{"compound": "GdRuPdSi2(100) slab", "space_group": "I-4m2, #119", "system": "6.1 Å slab", "method": "r²SCAN", "total magnetic moment per atom [μB per atom]": 1.47}
{"compound": "Ni", "space_group": "Fm-3m", "system": "(311) surface, 8.3 Å film", "method": "DFT-LDA", "total magnetic moment per atom [μB per atom]": 0.62}
{"compound": "L12 Fe3Pd(111) slab", "system": "6.4 Å slab", "method": "GGA-PBEsol", "total magnetic moment per atom [μB per atom]": 2.18}
{"compound": "CoFe", "space_group": "Cmmm", "system": "(010) surface, 4.0 Å film", "method": "GGA-PBE", "total magnetic moment per atom [μB per atom]": 2.31}